Simulation summary

monolayer PtS2 stacked on monolayer MoSTe by r2SCAN+rVV10 → binding energy 16.5 meV/Å², spacing 3.62 Å, interface dipole 0.218 eV
monolayer MoSe2 stacked on monolayer MgAl2Se4 by r2SCAN+rVV10 → binding energy 14.1 meV/Å², spacing 3.55 Å, interface dipole 0.102 eV